Calculated properties

## Zn3CoN (No. 123), uniaxially strained by +2% along [001]
DFT-LDA results
DOS within ~0.2 eV of E_F: 0.443 states/eV per atom
spin polarisation of the electronic states near the Fermi level: -9.10 %
maximum site-projected spin moment: 0.531 μ_B

## tantalum tetrafluoride (No. 139), (001) in-plane biaxial strain of -1%
rVV10 results
DOS within ~0.2 eV of E_F: 0.598 states/eV per atom
total energy per atom referenced to zero strain: 2.585 meV atom⁻¹
⟨σ_∥⟩ (tension positive): -3.345 GPa